Calculated properties

the formation of CH2CH2OH* and H* from CH3CH2OH* on the Ru(0001) slab with EtCp preadsorbed at a surface density of 1.9 nm⁻² (1.59 nm² cell) was studied in r2SCAN+rVV10//rev-vdW-DF2 (remark: the same calculation in rev-vdW-DF2 missed its lab check on clean surfaces' barriers; it binds differently on the clean surface; the clean surface's cell may differ in width), where its energy of the transition state less that on the clean surface, both relative to the gas equals 0.46 eV.

the reaction Mo((CH3)3CN)2(N(CH3)2)2* → Mo(CH3C(CH2)(CH3)N)((CH3)3CN)(N(CH3)2)2* + H* on Mo(110) precovered with 24.0 B per nm² (1.75 nm² cell) was studied in RPBE//rev-vdW-DF2 (remark: the search may have missed a lower arrangement of the layer; it binds differently on the clean surface), where its energy of the transition state less that on the clean surface, both relative to the gas equals -0.07 eV.

the reaction Rh(C2H4)2(Cp)* → Rh(C2H4)(Cp)* + C2H4* on Rh(111) precovered with 5.7 NH per nm² (1.57 nm² cell) was studied in RPBE//rev-vdW-DF2 (remark: it binds differently on the clean surface), where its energy of the transition state less that on the clean surface, both relative to the gas equals -0.05 eV.

C2H2* dissociation to 2 CH* on Ir(111) pre-covered with 15.5 Zn atoms/nm² (1.03 nm² cell) was studied in r2SCAN+rVV10//rev-vdW-DF2 (remark: the same calculation in rev-vdW-DF2 missed its lab check on clean surfaces' barriers; the saddle has no imaginary mode on a rigid slab; the clean surface's value is doubtful), where its energy of the transition state less that on the clean surface, both relative to the gas equals 3.93 eV.